DFT results

1. Si<sub>3</sub>Ge<sub>3</sub> slab terminated by F on the first face and H on the opposite face, with 6×10¹² electrons/cm²: LDA (rigid bands) Stark shift of the gap -176 meV